Formula; System; Method; Remark; Initial-state chemical shift of the O 1s binding energy from its mean in the defect-free film [eV]; O 1s binding energy shift in the initial-state approximation, relative to the same atom without the defect [eV]
amorphous InGaZnO4 with a low mass density of 5.24 g cm⁻³; "O atom (bonded to 2 In and 1 Zn; to 2 In, 1 Ga and 1 Zn without the defect; 3.63 Å from the defect) at an O vacancy holding one H (charge -1; as H on metal; the missing O was bonded to 2 Ga and 1 Zn; nearest metals Zn at 1.5 Å, Ga at 1.7 Å, Ga at 2.1 Å, In at 3.3 Å and In at 3.8 Å)"; r²SCAN; "not checked against measurements; a learned potential made the glass; metals trap two of the electrons, and in HSE06 such forms are almost never as stable as charge +1; without the cell's charged background, about 0.2 eV higher per unit of positive charge; with the core hole its sign may differ"; -0.71; -0.73